Simulation summary

β-gallia (space group C2/m), C_i defect, charge +3, spin 1/2, about Cs symmetry, nucleus: Ga with 6 O at 1.91 to 2.11 Å, 4.84 Å from the atom with the most spin, mean of 2 alike by HSE (remark: this charge is never the stable one; the isotropic part lacks core polarization) => smallest-magnitude principal value of the ⁶⁹Ga hyperfine tensor 14.9 MHz, gallium-69 hyperfine parameter along the principal axis of second-strongest coupling 14.9 MHz, principal value of A(⁶⁹Ga) with the greatest magnitude 17.1 MHz
gallium(III) nitride, Ti_i defect, charge +3, spin 1/2, about Cs symmetry, nucleus: Ga with 4 N at 1.83 to 2.21 Å, 1 Ti at 2.46 Å and 3 Ga at 2.63 to 2.72 Å, 2.46 Å from the atom with the most spin by HSE (remark: the isotropic part lacks core polarization) => smallest-magnitude principal value of the ⁶⁹Ga hyperfine tensor -12.4 MHz, gallium-69 hyperfine parameter along the principal axis of second-strongest coupling -46.8 MHz, principal value of A(⁶⁹Ga) with the greatest magnitude -49.3 MHz
IGZO (space group P2/m), Zn_In defect, Ga and Zn ordered in rows, charge +1, spin 1, on the In site with 6 O at a mean 2.19 Å, about Cs symmetry, nucleus: Ga with 5 O at 1.87 to 2.16 Å, 3.92 Å from the atom with the most spin by HSE (remark: the isotropic part lacks core polarization) => smallest-magnitude principal value of the ⁶⁹Ga hyperfine tensor -10.5 MHz, gallium-69 hyperfine parameter along the principal axis of second-strongest coupling -10.7 MHz, principal value of A(⁶⁹Ga) with the greatest magnitude -11.2 MHz